DFT results

compound; space group; system; theory; remark; result
As3KMn4; P4/mmm; -; PBEsol+DMFT; -; "maximum dynamically screened moment of a d shell in the paramagnetic state 3.824 μB; max. d-shell μ_inst 3.934 μB"
LaNi4Si; Cmmm; -; PBEsol+DMFT; -; "maximum dynamically screened moment of a d shell in the paramagnetic state 0.071 μB; max. d-shell μ_inst 1.010 μB; quasiparticle mass enhancement factor m*/m_b 1.315"
Ag2Co2Ir3; Cm; -1.6% (001) biaxial strain; PBEsol+DMFT; -; "maximum dynamically screened moment of a d shell in the paramagnetic state 0.914 μB; max. d-shell μ_inst 1.661 μB; quasiparticle mass enhancement factor m*/m_b 1.738"
rhombohedral vanadium sesquioxide; -; -; PBEsol+DMFT; -; "maximum dynamically screened moment of a d shell in the paramagnetic state 1.623 μB; max. d-shell μ_inst 2.060 μB; quasiparticle mass enhancement factor m*/m_b 4.879"
Mn6O; P-31m; -0.75% uniaxial strain along [11-20]; PBEsol+DMFT; -; "maximum dynamically screened moment of a d shell in the paramagnetic state 0.630 μB; max. d-shell μ_inst 2.176 μB; quasiparticle mass enhancement factor m*/m_b 1.843"
Ni8Zn; I4/mmm; +2% strain applied along the [110] axis; PBEsol+DMFT; -; "maximum dynamically screened moment of a d shell in the paramagnetic state 0.279 μB; max. d-shell μ_inst 1.024 μB; quasiparticle mass enhancement factor m*/m_b 2.159"
B2 RhAl; Pm-3m; -1.5% biaxial strain in the (001) plane; PBEsol+DMFT; -; "maximum dynamically screened moment of a d shell in the paramagnetic state 0.051 μB; max. d-shell μ_inst 1.117 μB; quasiparticle mass enhancement factor m*/m_b 1.080"
Rb2MnH4; I4/mmm; -; PBEsol+DMFT; not the ground state; "maximum dynamically screened moment of a d shell in the paramagnetic state 3.721 μB; max. d-shell μ_inst 3.823 μB"
ScNiNO; Pmmm; -; PBEsol+DMFT; -; "maximum dynamically screened moment of a d shell in the paramagnetic state 1.841 μB; max. d-shell μ_inst 1.893 μB"
Pt3V; Pm-3m; pressure: 1.5 GPa; PBEsol+DMFT; -; "maximum dynamically screened moment of a d shell in the paramagnetic state 1.286 μB; max. d-shell μ_inst 2.184 μB; quasiparticle mass enhancement factor m*/m_b 2.013"
MnSe4Ta2; C2/m; -; PBEsol+DMFT; -; "maximum dynamically screened moment of a d shell in the paramagnetic state 4.079 μB; max. d-shell μ_inst 4.155 μB"
AlCo7; Fm-3m; -; PBEsol+DMFT; -; "maximum dynamically screened moment of a d shell in the paramagnetic state 0.717 μB; max. d-shell μ_inst 1.638 μB; quasiparticle mass enhancement factor m*/m_b 2.062"
CsFeH6MgRb; P3m1; -; PBEsol+DMFT; -; "maximum dynamically screened moment of a d shell in the paramagnetic state 0.034 μB; max. d-shell μ_inst 1.245 μB"
BaCo2H6; P6/mmm; -; PBEsol+DMFT; -; "maximum dynamically screened moment of a d shell in the paramagnetic state 0.636 μB; max. d-shell μ_inst 1.476 μB; quasiparticle mass enhancement factor m*/m_b 2.167"
AuCoTi2; P4/mmm; -; PBEsol+DMFT; -; "maximum dynamically screened moment of a d shell in the paramagnetic state 0.499 μB; max. d-shell μ_inst 1.658 μB; quasiparticle mass enhancement factor m*/m_b 1.475"
SrRuSe3; Pnma; -; PBEsol+DMFT; -; "maximum dynamically screened moment of a d shell in the paramagnetic state 0.303 μB; max. d-shell μ_inst 1.495 μB; quasiparticle mass enhancement factor m*/m_b 1.185"
ZrNbSi2; P-6m2; at 5 GPa; PBEsol+DMFT; -; "maximum dynamically screened moment of a d shell in the paramagnetic state 0.118 μB; max. d-shell μ_inst 1.732 μB; quasiparticle mass enhancement factor m*/m_b 1.066"
Al2FeMnPt2Ti2; P-4m2; -; PBEsol+DMFT; -; "maximum dynamically screened moment of a d shell in the paramagnetic state 1.009 μB; max. d-shell μ_inst 1.861 μB; quasiparticle mass enhancement factor m*/m_b 2.453"
MgRhSi2; P21/m; -; PBEsol+DMFT; -; "maximum dynamically screened moment of a d shell in the paramagnetic state 0.025 μB; max. d-shell μ_inst 1.099 μB; quasiparticle mass enhancement factor m*/m_b 1.026"
Al5CoIr4; P4/mmm; -1.2% (001) biaxial strain; PBEsol+DMFT; -; "maximum dynamically screened moment of a d shell in the paramagnetic state 0.353 μB; max. d-shell μ_inst 1.361 μB; quasiparticle mass enhancement factor m*/m_b 1.388"
C15 NbCo2; Fd-3m; -; PBEsol+DMFT; -; "maximum dynamically screened moment of a d shell in the paramagnetic state 0.258 μB; max. d-shell μ_inst 1.756 μB; quasiparticle mass enhancement factor m*/m_b 1.401"
Fe4Ir; I4/m; +2.4% (100) biaxial strain; PBEsol+DMFT; -; "maximum dynamically screened moment of a d shell in the paramagnetic state 2.084 μB; max. d-shell μ_inst 2.506 μB"
CrF6Sb; R-3; -; PBEsol+DMFT; -; "maximum dynamically screened moment of a d shell in the paramagnetic state 2.953 μB; max. d-shell μ_inst 3.037 μB"
MgMn2NP; Cmcm; -; PBEsol+DMFT; -; "maximum dynamically screened moment of a d shell in the paramagnetic state 0.670 μB; max. d-shell μ_inst 2.065 μB; quasiparticle mass enhancement factor m*/m_b 1.749"
Pt3Rh; P4/nmm; -; PBEsol+DMFT; -; "maximum dynamically screened moment of a d shell in the paramagnetic state 0.191 μB; max. d-shell μ_inst 1.293 μB; quasiparticle mass enhancement factor m*/m_b 1.075"
CaMnO8STe; P3m1; -; PBEsol+DMFT; -; "maximum dynamically screened moment of a d shell in the paramagnetic state 4.819 μB; max. d-shell μ_inst 4.838 μB"
HfZrV2N4; P3m1; -; PBEsol+DMFT; -; "maximum dynamically screened moment of a d shell in the paramagnetic state 1.061 μB; max. d-shell μ_inst 2.087 μB; quasiparticle mass enhancement factor m*/m_b 1.870"
CdLa2O2PdSb2; P-4m2; using the La2PdZnSb2O2 cell parameters; PBEsol+DMFT; -; "maximum dynamically screened moment of a d shell in the paramagnetic state 0.014 μB; max. d-shell μ_inst 0.642 μB; quasiparticle mass enhancement factor m*/m_b 1.010"
Ru8V; I4/mmm; -; PBEsol+DMFT; -; "maximum dynamically screened moment of a d shell in the paramagnetic state 0.223 μB; max. d-shell μ_inst 1.838 μB; quasiparticle mass enhancement factor m*/m_b 1.230"
Ba3CaTi4O10; I4/mmm; -; PBEsol+DMFT; -; "maximum dynamically screened moment of a d shell in the paramagnetic state 0.189 μB; max. d-shell μ_inst 1.303 μB; quasiparticle mass enhancement factor m*/m_b 1.337"
Gd2MoO2; I4/mmm; +1% strain applied along the [001] axis; PBEsol+DMFT; -; "maximum dynamically screened moment of a d shell in the paramagnetic state 4.072 μB; max. d-shell μ_inst 4.186 μB"
beta-diniobium carbide; -; -; PBEsol+DMFT; -; "maximum dynamically screened moment of a d shell in the paramagnetic state 0.000 μB; max. d-shell μ_inst 1.691 μB; quasiparticle mass enhancement factor m*/m_b 1.086"